Simulation summary

compound  space group  case  theory  remark  result
ZnAu<sub>2</sub>F<sub>8</sub>  P2<sub>1</sub>/c  O-on-F substitution, site 4e at 0.07 0.1 0.19  r²SCAN with HSE06 band edges  further charges may be stable  ZPL (h⁺ capture at q = -1) 3.16 eV; lattice reorganization energy λ (h⁺ capture, initial q = -1) 0.61 eV; mean energy of the phonons coupled to hole capture by a centre of charge -1 48 meV; lower limit of the Huang-Rhys parameter for hole capture at q = -1 12.7; classical nonradiative hole-trapping barrier (defect charge -1 before capture) 2.67 eV; peak emission energy E<sub>em</sub> for hole capture at charge -1 (if radiative) 2.55 eV
Zn<sub>3</sub>P<sub>2</sub>S<sub>8</sub>  P-4n2  N-on-S substitution, site 8i at 0.02 0.75 0.86  r²SCAN with HSE06 band edges  further charges may be stable  zero-phonon line energy E<sub>ZPL</sub> for capture of an electron by the defect with charge 0 2.55 eV; structural relaxation energy after a defect of charge 0 captures an electron 0.80 eV; mean phonon energy ħω for electron capture at q = 0 36 meV; lower bound on the electron–phonon coupling strength (Huang–Rhys S) for electron capture at defect charge 0 22.0; classical barrier for nonradiative electron capture in the 0 charge state 0.96 eV; photoluminescence peak energy for radiative recombination of a conduction-band electron with the defect in charge state 0 1.75 eV
BiTa7O19  P-6c2  O vacancy, site 4h at 1/3 2/3 0.17  r²SCAN with HSE06 band edges  further charges may be stable  ZPL (h⁺ capture at q = +1) 3.13 eV; lattice reorganization energy λ (h⁺ capture, initial q = +1) 1.06 eV; mean energy of the phonons coupled to hole capture by a centre of charge +1 67 meV; lower limit of the Huang-Rhys parameter for hole capture at q = +1 15.9; classical nonradiative hole-trapping barrier (defect charge +1 before capture) 1.00 eV; peak emission energy E<sub>em</sub> for hole capture at charge +1 (if radiative) 2.07 eV
MgZn<sub>2</sub>(AsO<sub>4</sub>)<sub>2</sub>  P2<sub>1</sub>/c  vacant Zn site  r²SCAN with HSE06 band edges  further charges may be stable  zero-phonon line energy E<sub>ZPL</sub> for capture of an electron by the defect with charge -1 2.57 eV; structural relaxation energy after a defect of charge -1 captures an electron 1.34 eV; mean phonon energy ħω for electron capture at q = -1 65 meV; lower bound on the electron–phonon coupling strength (Huang–Rhys S) for electron capture at defect charge -1 20.4; classical barrier for nonradiative electron capture in the -1 charge state 0.28 eV; photoluminescence peak energy for radiative recombination of a conduction-band electron with the defect in charge state -1 1.23 eV